Computed values

SevenNet-l3i5 (machine-learned potential) gives PtMnSi (No. 216) a lowest optical-branch frequency at the BZ center (negative for an imaginary mode) of 135.0 cm^-1. GFN1-xTB (tight binding) gives InGa5P5Sb (No. 156) a lowest optical-branch frequency at the BZ center (negative for an imaginary mode) of 29.03 cm^-1. DFT-PBEsol gives zirconium titanate (No. 51) a lowest optical-branch frequency at the BZ center (negative for an imaginary mode) of -149.2 cm^-1, an ε∞ (isotropic average) of 5.516 and a static refractive index n(0) averaged over directions of 2.349. In the lab, ZrTiO4 (Pbcn) shows a refractive index of 2.2 (film, at 500 nm). PET-OMAD-S (machine-learned potential) predicts that Ru4GeSi3 (R3) has a lowest optical-branch frequency at the BZ center (negative for an imaginary mode) of 133.1 cm^-1. PET-OMAD-S (machine-learned potential) gives AgCuAl2 (No. 10) ((001) in-plane biaxial strain of -1.2%) a lowest optical-branch frequency at the BZ center (negative for an imaginary mode) of 93.54 cm^-1. DFT-r2SCAN predicts that Au3In (No. 225) has a lowest optical-branch frequency at the BZ center (negative for an imaginary mode) of 75.73 cm^-1. SevenNet-l3i5 (machine-learned potential) predicts that AlPb2TaO6 (Pmm2) has a lowest optical-branch frequency at the BZ center (negative for an imaginary mode) of 20.70 cm^-1. Stillinger-Weber (force field) predicts that HgZn3S4 (No. 115) ((001) in-plane biaxial strain of -1.2%) has a lowest optical-branch frequency at the BZ center (negative for an imaginary mode) of 54.92 cm^-1. DFT-PBE gives a 2D sheet of MoSTe (isotropic in-plane strain of -2%) a lowest optical-branch frequency at the BZ center (negative for an imaginary mode) of 157.3 cm^-1. MACE-MPA-0 (machine-learned potential) gives InAlGa2S6 (No. 8) a lowest optical-branch frequency at the BZ center (negative for an imaginary mode) of 27.98 cm^-1. DFT-PBEsol gives GaAl3O6 (No. 146) a lowest optical-branch frequency at the BZ center (negative for an imaginary mode) of 213.6 cm^-1, an ε∞ (isotropic average) of 3.519, a static refractive index n(0) averaged over directions of 1.876 and a signed birefringence (nε − nω) of -0.016. PET-OMAD-S (machine-learned potential) gives In5GaAs6 (No. 157) a lowest optical-branch frequency at the BZ center (negative for an imaginary mode) of 40.09 cm^-1. DFT-PBE gives NaMgBO3 (No. 15) a lowest optical-branch frequency at the BZ center (negative for an imaginary mode) of 55.77 cm^-1, an ε∞ (isotropic average) of 2.705 and a static refractive index n(0) averaged over directions of 1.645. r²SCAN+rVV10 gives boron phosphide (No. 194) a lowest optical-branch frequency at the BZ center (negative for an imaginary mode) of 49.08 cm^-1. DFT-PBEsol gives a 2D sheet of indium monosulfide (cell parameters taken from InSe) a lowest optical-branch frequency at the BZ center (negative for an imaginary mode) of 42.11 cm^-1. DFT-PBE gives InGaAl2O6 (No. 146) a lowest optical-branch frequency at the BZ center (negative for an imaginary mode) of 157.6 cm^-1, an ε∞ (isotropic average) of 3.988, a static refractive index n(0) averaged over directions of 1.997 and a signed birefringence (nε − nω) of -0.045. MACE-MPA-0 (machine-learned potential) predicts that Pb2HfTiO6 (I4/m) has a lowest optical-branch frequency at the BZ center (negative for an imaginary mode) of -74.69 cm^-1. DFT (LDA) gives Pd2Ag3 (No. 123) a lowest optical-branch frequency at the BZ center (negative for an imaginary mode) of 61.81 cm^-1. PET-OMAD-S+D3(BJ) (machine-learned potential) gives InGa3TeSe3 (P3m1) a lowest optical-branch frequency at the BZ center (negative for an imaginary mode) of 22.63 cm^-1. PBE+D3(BJ) gives LiBiO2 (No. 187) a lowest optical-branch frequency at the BZ center (negative for an imaginary mode) of -40.49 cm^-1. DFT-PBEsol gives Ge3TiO8 (C2/m) (on the lattice of Ge3SiO8) a lowest optical-branch frequency at the BZ center (negative for an imaginary mode) of 89.77 cm^-1, an ε∞ (isotropic average) of 4.915 and a static refractive index n(0) averaged over directions of 2.217. PET-OMAD-S (machine-learned potential) gives alumina (No. 160) ((0001) in-plane biaxial strain of -1%) a lowest optical-branch frequency at the BZ center (negative for an imaginary mode) of 227.0 cm^-1. MACE-MPA-0 (machine-learned potential) predicts that GaAl2BN4 (Pmm2) has a lowest optical-branch frequency at the BZ center (negative for an imaginary mode) of 158.6 cm^-1. PET-OMat-S (machine-learned potential) predicts that In5P3As2 (No. 160) has a lowest optical-branch frequency at the BZ center (negative for an imaginary mode) of 33.82 cm^-1.